First-principles data

We ran ωB97M-V//ωB97X-D3(BJ) on gaseous Sn(vinyl)3 (name: trivinyltin) and found that its Sn(5p) character of the attached electron's orbital at the anion's equilibrium geometry is 52 %, its Sn(5s) character of the attached electron's orbital at the anion's equilibrium geometry is 23 %, its C(2p) character of the attached electron's orbital at the anion's equilibrium geometry is 14 %, its H(1s) character of the attached electron's orbital at the anion's equilibrium geometry is 6 % and its rms radius of the anion orbital holding the extra electron after geometry relaxation is 2.1 Å.
We ran ωB97M-V//ωB97X-D3(BJ) on gaseous SnH2Cl (name: chlorodihydridotin) and found that its Sn(5p) character of the attached electron's orbital at the anion's equilibrium geometry is 52 %, its Sn(5s) character of the attached electron's orbital at the anion's equilibrium geometry is 22 %, its H(1s) character of the attached electron's orbital at the anion's equilibrium geometry is 15 %, its Cl(3p) character of the attached electron's orbital at the anion's equilibrium geometry is 9 % and its rms radius of the anion orbital holding the extra electron after geometry relaxation is 2.0 Å.